DFT results

Task: estimate the r²SCAN result for WSi2 (tungsten disilicide) in I4/mmm (C11b-type structure, tensile axis [101], uniaxial stress state) (remark: past the first instability in r2SCAN).
Answer: W-Si bond length (most elongated bond of this type) under a tensile strain of 12.5% 2.939 Å, W-Si bond length (most elongated bond of this type) under a tensile strain of 15% 3.028 Å and W-Si bond length (most elongated bond of this type) under a tensile strain of 17.5% 3.118 Å